With r2SCAN+rVV10, we obtain for Sc2TeO6 (P321) an elongation of the Wulff shape of 1, a Wulff shape flatness of 1.08, an area-averaged γ of the equilibrium crystal shape (ECS) of 1.56 J m-2, an E<sub>f</sub> of a 5 nm nanoparticle of -2.618 eV/atom and a degree of sphericity of the equilibrium crystal habit of 0.953.

Calculations on gadolinium oxytelluride (No. 139) with r2SCAN meta-GGA yield an elongation of the Wulff shape of 1, a Wulff shape flatness of 1.39, a Wulff area fraction of the main facet family of 45 %, an area-averaged γ of the equilibrium crystal shape (ECS) of 0.814 J m-2, an E<sub>f</sub> of a 5 nm nanoparticle of -3.055 eV/atom and a degree of sphericity of the equilibrium crystal habit of 0.90.

Calculations on GdAu2 (I4/mmm) with r2SCAN meta-GGA yield an elongation of the Wulff shape of 1.22, a Wulff shape flatness of 1, a Wulff area fraction of the main facet family of 38 %, an area-averaged γ of the equilibrium crystal shape (ECS) of 1.07 J m-2, an E<sub>f</sub> of a 5 nm nanoparticle of -0.666 eV/atom and a degree of sphericity of the equilibrium crystal habit of 0.92.

With r2SCAN+rVV10, we obtain for Y<sub>5</sub>BiTe<sub>5</sub> (yttrium bismuth telluride) (No. 12) an elongation of the Wulff shape of 1.03, a Wulff shape flatness of 1.09, a Wulff area fraction of the main facet family of 35 %, an area-averaged γ of the equilibrium crystal shape (ECS) of 0.572 J m-2, an E<sub>f</sub> of a 5 nm nanoparticle of -1.403 eV/atom and a degree of sphericity of the equilibrium crystal habit of 0.82.

Calculations on Dy<sub>2</sub>SnSe (dysprosium tin selenide) (No. 141) with r2SCAN meta-GGA yield an elongation of the Wulff shape of 1.01, a Wulff shape flatness of 1, an area-averaged γ of the equilibrium crystal shape (ECS) of 0.66 J m-2, an E<sub>f</sub> of a 5 nm nanoparticle of -1.308 eV/atom, a degree of sphericity of the equilibrium crystal habit of 0.81 and an area fraction of {001} facets in the Wulff shape of 33.1 %.

Calculations on In<sub>2</sub>AsSe (No. 123) with r2SCAN+rVV10 yield an elongation of the Wulff shape of 1.06, a Wulff shape flatness of 1, an area-averaged γ of the equilibrium crystal shape (ECS) of 0.55 J m-2, an E<sub>f</sub> of a 5 nm nanoparticle of -0.323 eV/atom, a degree of sphericity of the equilibrium crystal habit of 0.91 and an area fraction of {001} facets in the Wulff shape of 19.8 %.

With r2SCAN meta-GGA, we obtain for Ca2VN3 (C2/c) an elongation of the Wulff shape of 1.03, a Wulff shape flatness of 1.19, a Wulff area fraction of the main facet family of 36 %, an area-averaged γ of the equilibrium crystal shape (ECS) of 1.147 J m-2, an E<sub>f</sub> of a 5 nm nanoparticle of -1.276 eV/atom and a degree of sphericity of the equilibrium crystal habit of 0.87.

Calculations on MnIr<sub>4</sub> intermetallic (No. 87) with r2SCAN meta-GGA yield an elongation of the Wulff shape of 1, a Wulff shape flatness of 1, an area-averaged γ of the equilibrium crystal shape (ECS) of 2.43 J m-2, an E<sub>f</sub> of a 5 nm nanoparticle of 0.088 eV/atom and a degree of sphericity of the equilibrium crystal habit of 0.91.